Rh2Cu (space group P-3m1), neutral Cu vacancy, 27-atom cell by GGA-PBEsol => electronic DOS in a window of about ±0.4 eV centered on the Fermi energy 1.233 states/eV per atom
TaNb7P8 (space group Cmm2) by r²SCAN => electronic DOS in a window of about ±0.4 eV centered on the Fermi energy 0.225 states/eV per atom
Y2Sc4P2As3Sb (space group Cm) by r2SCAN+SOC => electronic DOS in a window of about ±0.4 eV centered on the Fermi energy 0.119 states/eV per atom
Y4Zn3In (space group R-3m), neutral He interstitial, 32-atom supercell by SOGGA => electronic DOS in a window of about ±0.4 eV centered on the Fermi energy 0.751 states/eV per atom
LuRhSn (space group P31m) by r2SCAN+SOC => electronic DOS in a window of about ±0.4 eV centered on the Fermi energy 0.519 states/eV per atom
Ti10Ga6C (space group P-31m), Ti-site Ta (site 1 of 3), doped with 10% tantalum by r²SCAN => electronic DOS in a window of about ±0.4 eV centered on the Fermi energy 0.777 states/eV per atom
Hf2CrIn (space group P4/mmm), neutral Cr vacancy, 32-atom cell by HSE => electronic DOS in a window of about ±0.4 eV centered on the Fermi energy 0.412 states/eV per atom
Y2Pd4GaSn3 (space group C222), Pd-site Cu (site 2 of 3), substituted fraction x = 1/12 by HSEsol => electronic DOS in a window of about ±0.4 eV centered on the Fermi energy 0.381 states/eV per atom
Mg2RuIn (space group P63/mmc), Cd substituting for In, 1 in 8 by GGA-PBEsol => electronic DOS in a window of about ±0.4 eV centered on the Fermi energy 0.529 states/eV per atom
TiCoCu2 (space group P4/mmm) by r²SCAN => electronic DOS in a window of about ±0.4 eV centered on the Fermi energy 1.012 states/eV per atom
Sc3InC (space group R-3m), In-site Al, substituted fraction x = 1/7 by GGA-PBEsol (remark: doubtful: the average over energy may be far from the value at the Fermi level itself, and can even change the other way) => electronic DOS in a window of about ±0.4 eV centered on the Fermi energy 0.341 states/eV per atom
Co5NiAg2 (space group Cm) by GGA-PBEsol => electronic DOS in a window of about ±0.4 eV centered on the Fermi energy 1.050 states/eV per atom, DOS spin polarization near EF -67.17 %, max. atomic spin moment ms 1.698 μ_B
WMoRhAl5 (space group P4/mmm) by HSE => electronic DOS in a window of about ±0.4 eV centered on the Fermi energy 0.523 states/eV per atom
IrCuAl6 (space group P4/mmm) by r²SCAN => electronic DOS in a window of about ±0.4 eV centered on the Fermi energy 0.383 states/eV per atom
RuAl6 (space group Cmcm), Al-site Hg (site 3 of 3), substituted fraction x = 1/24 by r²SCAN => electronic DOS in a window of about ±0.4 eV centered on the Fermi energy 0.255 states/eV per atom
CdI2-type palladium ditelluride, Te-site I, doped with 5.56% iodine by r²SCAN => electronic DOS in a window of about ±0.4 eV centered on the Fermi energy 0.471 states/eV per atom
TiCoSi (space group P-62m), Si-site Au (next to 6 Co and 3 Ti), doped with 11.1% gold by GGA-PBEsol (remark: doubtful: the average over energy may be far from the value at the Fermi level itself, and can even change the other way) => electronic DOS in a window of about ±0.4 eV centered on the Fermi energy 0.740 states/eV per atom
Mg12PdIn3 (space group P4/mmm), Mg-site Ca (site 1 of 5), doped with 4.17% calcium by LAK => electronic DOS in a window of about ±0.4 eV centered on the Fermi energy 0.397 states/eV per atom
PtAu4Ag (space group Cmc21) by optPBE-vdW => electronic DOS in a window of about ±0.4 eV centered on the Fermi energy 0.349 states/eV per atom
Au5Sn (space group R32), Y substituting for Sn, 1 in 4 by GGA-PBEsol => electronic DOS in a window of about ±0.4 eV centered on the Fermi energy 0.305 states/eV per atom
TiNbGaC (space group P63mc), neutral Ti-on-Nb antisite, 32-atom cell by r²SCAN => electronic DOS in a window of about ±0.4 eV centered on the Fermi energy 0.328 states/eV per atom
Hf3ZrBi2P2 (space group P3m1), Bi-site Sb (next to 6 Hf), doped with 12.5% antimony by r²SCAN => electronic DOS in a window of about ±0.4 eV centered on the Fermi energy 0.289 states/eV per atom
Sr2MgCu3As4 (space group P-4m2), As-site Ge (site 2 of 3), substituted fraction x = 1/16 by GGA-PBEsol => electronic DOS in a window of about ±0.4 eV centered on the Fermi energy 0.181 states/eV per atom
Ta2AgCuAl2 (space group Pm), Ta-site W (next to 2 Ag, 7 Al, 3 Cu and 4 Ta), substituted fraction x = 1/12 by r2SCAN+D3(BJ)-ATM (remark: doubtful: the average over energy may be far from the value at the Fermi level itself, and can even change the other way) => electronic DOS in a window of about ±0.4 eV centered on the Fermi energy 0.512 states/eV per atom
CaPtP (space group P-3m1), neutral Pt vacancy, 54-atom supercell by HSE (remark: doubtful) => electronic DOS in a window of about ±0.4 eV centered on the Fermi energy 0.431 states/eV per atom
YRuP (space group P-62m), neutral Ru vacancy, 27-atom supercell by r²SCAN => electronic DOS in a window of about ±0.4 eV centered on the Fermi energy 0.300 states/eV per atom
MoRu5Al4 (space group P4/mmm) by r²SCAN => electronic DOS in a window of about ±0.4 eV centered on the Fermi energy 0.656 states/eV per atom
SrAu2Al2 (space group P4/nmm), neutral Al-on-Au antisite defect (5-fold site), 40-atom supercell by HSE => electronic DOS in a window of about ±0.4 eV centered on the Fermi energy 0.377 states/eV per atom
MgPt4PdSb (space group P4/mmm), neutral Sb-on-Pd antisite defect, 28-atom supercell by GGA-PBEsol => electronic DOS in a window of about ±0.4 eV centered on the Fermi energy 0.332 states/eV per atom
Zr2PdAl3 (space group P63/mmc) by mBEEF => electronic DOS in a window of about ±0.4 eV centered on the Fermi energy 0.834 states/eV per atom
Nb4WC2N3 (space group P-6m2), W-site Bi, substituted fraction x = 1/4 by HSE => electronic DOS in a window of about ±0.4 eV centered on the Fermi energy 0.348 states/eV per atom
Cr2Al3 (space group P4132) by HSE12s => electronic DOS in a window of about ±0.4 eV centered on the Fermi energy 0.510 states/eV per atom